DFT results

- Fe₅Ni₃ (C2), under uniaxial strain of -3% in the [010] direction: DFT (PBEsol) a-axis lattice constant 4.920 angstrom, unit cell dimension b 14.26 angstrom, c lattice constant 2.465 angstrom, theoretical density 8.741 g cm⁻³, mean nearest-neighbour distance 2.444 angstrom, minimum first-shell distance around Fe 2.422 angstrom
- TaMo5N6 (C2/m): DFT (LDA) a-axis lattice constant 14.70 angstrom, unit cell dimension b 2.835 angstrom, c lattice constant 5.645 angstrom, theoretical density 10.51 g cm⁻³, mean nearest-neighbour distance 2.150 angstrom, angle β between the conventional lattice vectors a and c 90.03 °
- CuAu-ordered AsGa₂P, biaxially strained by +1% in the (001) plane: DFT (PBE) a-axis lattice constant 4.017 angstrom, c lattice constant 5.577 angstrom, theoretical density 4.528 g cm⁻³, mean nearest-neighbour distance 2.430 angstrom, minimum first-shell distance around P 2.416 angstrom, longest center-to-vertex distance in the P coordination polyhedron 2.416 angstrom
- CuO₆Pb₂W (I4/m): DFT (PBEsol) a-axis lattice constant 5.335 angstrom, c lattice constant 8.876 angstrom, theoretical density 9.963 g cm⁻³, mean nearest-neighbour distance 2.077 angstrom, minimum first-shell distance around Cu 1.944 angstrom, longest center-to-vertex distance in the Cu coordination polyhedron 1.944 angstrom
- Ge₃Si (P3̄m1): DFT (LDA) a-axis lattice constant 3.925 angstrom, c lattice constant 12.94 angstrom, theoretical density 4.732 g cm⁻³, mean nearest-neighbour distance 2.402 angstrom, minimum first-shell distance around Ge 2.396 angstrom, longest center-to-vertex distance in the Ge coordination polyhedron 2.448 angstrom
- AsGaInP (Pmm2): DFT (PBE) a-axis lattice constant 4.110 angstrom, unit cell dimension b 4.138 angstrom, c lattice constant 5.886 angstrom, theoretical density 4.817 g cm⁻³, mean nearest-neighbour distance 2.486 angstrom
- Sc3W3Bi2 (Amm2), at 2 GPa: DFT (PBE) a-axis lattice constant 4.975 angstrom, unit cell dimension b 6.632 angstrom, c lattice constant 10.08 angstrom, theoretical density 11.03 g cm⁻³, mean nearest-neighbour distance 2.740 angstrom
- Ge₅Si₃ (P3m1), biaxially strained by +1.2% in the (0001) plane: DFT (r2SCAN) a-axis lattice constant 3.983 angstrom, c lattice constant 25.76 angstrom, theoretical density 4.198 g cm⁻³, mean nearest-neighbour distance 2.413 angstrom, minimum first-shell distance around Si 2.356 angstrom, longest center-to-vertex distance in the Si coordination polyhedron 2.427 angstrom
- ScTaSbP (P-6m2), P-6m2 order with 30% unlike pairs: DFT (PBEsol) a-axis lattice constant 3.662 angstrom, c lattice constant 13.25 angstrom, theoretical density 8.171 g cm⁻³, mean nearest-neighbour distance 2.594 angstrom
- S₅Ta₂ (C2/m): DFT (r2SCAN) a-axis lattice constant 9.727 angstrom, unit cell dimension b 8.313 angstrom, c lattice constant 6.567 angstrom, theoretical density 4.132 g cm⁻³, mean nearest-neighbour distance 2.292 angstrom, angle β between the conventional lattice vectors a and c 127.8 °
- HfSiO₄ (hafnium(IV) silicate) (Cmmm), biaxially strained by +1.2% in the (100) plane: DFT (PBE) a-axis lattice constant 6.330 angstrom, unit cell dimension b 6.642 angstrom, c lattice constant 3.007 angstrom, theoretical density 7.108 g cm⁻³, mean nearest-neighbour distance 1.867 angstrom, minimum first-shell distance around Si 1.774 angstrom [experiment: unstrained HfSiO4 (zircon type (hafnon), I41/amd): density 6.95 g/cm³ (synthetic)]
- Bi₂InSbTe₆ (R3m), biaxially strained by -1.2% in the (0001) plane: PBE+D3(BJ) a-axis lattice constant 4.275 angstrom, c lattice constant 60.32 angstrom, theoretical density 7.412 g cm⁻³, mean nearest-neighbour distance 3.030 angstrom, minimum first-shell distance around Te 2.902 angstrom, longest center-to-vertex distance in the Te coordination polyhedron 3.236 angstrom
- IIn₂P (P3m1), biaxially strained by +0.8% in the (0001) plane: PBE+D3(BJ) a-axis lattice constant 4.124 angstrom, c lattice constant 23.61 angstrom, theoretical density 5.551 g cm⁻³, mean nearest-neighbour distance 2.868 angstrom, minimum first-shell distance around I 3.077 angstrom, longest center-to-vertex distance in the I coordination polyhedron 3.171 angstrom
- tetragonal bismuth(III) oxychloride, pressurized to 2 GPa: PBE+D3(BJ) a-axis lattice constant 3.884 angstrom, c lattice constant 7.171 angstrom, theoretical density 7.994 g cm⁻³, mean nearest-neighbour distance 2.559 angstrom, minimum first-shell distance around O 2.319 angstrom, longest center-to-vertex distance in the O coordination polyhedron 2.319 angstrom [experiment: BiOCl (tetragonal, P4/nmm) at ambient pressure: a = 3.898, c = 7.395 Å, density 7.72 g/cm³ (298 K)]
- AlGaN₂ (C2): DFT (PBEsol) a-axis lattice constant 9.532 angstrom, unit cell dimension b 5.704 angstrom, c lattice constant 5.576 angstrom, theoretical density 4.919 g cm⁻³, mean nearest-neighbour distance 1.895 angstrom, angle β between the conventional lattice vectors a and c 123.6 °
- CdFeMg₆O₈ (P4/mmm): DFT (PBE) a-axis lattice constant 4.380 angstrom, c lattice constant 8.656 angstrom, theoretical density 4.420 g cm⁻³, mean nearest-neighbour distance 2.121 angstrom, minimum first-shell distance around Cd 2.190 angstrom, longest center-to-vertex distance in the Cd coordination polyhedron 2.299 angstrom
- La2MnAlO6 (P4/mmm): DFT (LDA) a-axis lattice constant 3.756 angstrom, c lattice constant 7.532 angstrom, theoretical density 7.123 g cm⁻³, mean nearest-neighbour distance 2.028 angstrom
- Ta3CN2 (Pmm2), -0.8% uniaxial strain along [100]: DFT (PBEsol) a-axis lattice constant 2.890 angstrom, unit cell dimension b 9.017 angstrom, c lattice constant 5.262 angstrom, theoretical density 14.11 g cm⁻³, mean nearest-neighbour distance 2.086 angstrom, minimum first-shell distance around N 2.037 angstrom
- Sb₄Se₃Te₃ (C2/m): PBE+D3(BJ) a-axis lattice constant 19.88 angstrom, unit cell dimension b 4.155 angstrom, c lattice constant 7.131 angstrom, theoretical density 6.274 g cm⁻³, mean nearest-neighbour distance 2.880 angstrom, angle β between the conventional lattice vectors a and c 95.95 °
- CuGaSi (P4/nmm), biaxially strained by -3% in the (001) plane: DFT (PBE) a-axis lattice constant 4.094 angstrom, c lattice constant 5.741 angstrom, theoretical density 5.570 g cm⁻³, mean nearest-neighbour distance 2.477 angstrom, minimum first-shell distance around Si 2.426 angstrom, longest center-to-vertex distance in the Si coordination polyhedron 2.579 angstrom
- CoGeNiSi (P2₁): DFT (PBE) a-axis lattice constant 4.579 angstrom, unit cell dimension b 4.559 angstrom, c lattice constant 4.589 angstrom, theoretical density 7.570 g cm⁻³, mean nearest-neighbour distance 2.373 angstrom, angle β between the conventional lattice vectors a and c 90.51 °
- BiK₃O₃ (P2₁3), biaxially strained by -0.75% in the (111) plane: DFT (PBEsol) a-axis lattice constant 8.322 angstrom, theoretical density 4.315 g cm⁻³, mean nearest-neighbour distance 2.326 angstrom, minimum first-shell distance around O 2.063 angstrom, longest center-to-vertex distance in the O coordination polyhedron 2.065 angstrom, perpendicular strain ε⊥ along the (111) normal 0.602 %
- BaGeTi (P4/nmm), biaxially strained by -1.6% in the (001) plane: DFT (r2SCAN) a-axis lattice constant 4.234 angstrom, c lattice constant 10.70 angstrom, theoretical density 4.463 g cm⁻³, mean nearest-neighbour distance 2.880 angstrom, minimum first-shell distance around Ti 2.609 angstrom, longest center-to-vertex distance in the Ti coordination polyhedron 2.609 angstrom
- Hf₃N₅Ti₂ (R3̄m), biaxially strained by -0.8% in the (0001) plane: DFT (PBE) a-axis lattice constant 3.123 angstrom, c lattice constant 38.33 angstrom, theoretical density 10.79 g cm⁻³, mean nearest-neighbour distance 2.196 angstrom, minimum first-shell distance around Ti 2.170 angstrom, longest center-to-vertex distance in the Ti coordination polyhedron 2.186 angstrom
- Cd₄O₈SiSn (I4̄), under uniaxial strain of -1.5% in the [001] direction: DFT (PBEsol) a-axis lattice constant 7.679 angstrom, c lattice constant 6.853 angstrom, theoretical density 5.954 g cm⁻³, mean nearest-neighbour distance 1.917 angstrom, minimum first-shell distance around Si 1.657 angstrom, longest center-to-vertex distance in the Si coordination polyhedron 1.657 angstrom
- Ge₂HfSi₂Ti₃ (Pm), pressurized to 4.5 GPa: DFT (PBEsol) a-axis lattice constant 5.050 angstrom, unit cell dimension b 3.664 angstrom, c lattice constant 6.572 angstrom, theoretical density 7.149 g cm⁻³, mean nearest-neighbour distance 2.510 angstrom, minimum first-shell distance around Si 2.452 angstrom
- BaIrO₄Sr (I4mm), biaxially strained by +2.4% in the (001) plane: DFT (PBEsol) a-axis lattice constant 4.028 angstrom, c lattice constant 12.71 angstrom, theoretical density 7.750 g cm⁻³, mean nearest-neighbour distance 2.155 angstrom, perpendicular strain ε⊥ along the (001) normal -1.319 %
- As₂Bi₂Nb₃Ta (Cm), biaxially strained by -1.5% in the (010) plane: DFT (PBEsol) a-axis lattice constant 12.22 angstrom, unit cell dimension b 3.650 angstrom, c lattice constant 7.258 angstrom, theoretical density 10.99 g cm⁻³, mean nearest-neighbour distance 2.647 angstrom, minimum first-shell distance around Ta 2.559 angstrom
- IrLi₂O₆Re (R3), biaxially strained by +2% in the (0001) plane: DFT (PBEsol) a-axis lattice constant 5.164 angstrom, c lattice constant 13.01 angstrom, theoretical density 8.095 g cm⁻³, mean nearest-neighbour distance 1.929 angstrom, minimum first-shell distance around Li 1.959 angstrom, longest center-to-vertex distance in the Li coordination polyhedron 1.970 angstrom
- CaY6Ag (P-6m2): DFT (PBE) a-axis lattice constant 7.127 angstrom, c lattice constant 5.638 angstrom, theoretical density 4.562 g cm⁻³, mean nearest-neighbour distance 3.479 angstrom
- AsNb₃P₂ (C2), biaxially strained by +2.4% in the (100) plane: DFT (r2SCAN) a-axis lattice constant 4.749 angstrom, unit cell dimension b 11.83 angstrom, c lattice constant 7.721 angstrom, theoretical density 6.746 g cm⁻³, mean nearest-neighbour distance 2.562 angstrom, longest center-to-vertex distance in the As coordination polyhedron 2.667 angstrom
- BiSbSeTe2 (P21/m): PBE+D3(BJ) a-axis lattice constant 7.346 angstrom, unit cell dimension b 4.237 angstrom, c lattice constant 10.13 angstrom, theoretical density 7.214 g cm⁻³, mean nearest-neighbour distance 2.985 angstrom, angle β between the conventional lattice vectors a and c 103.9 °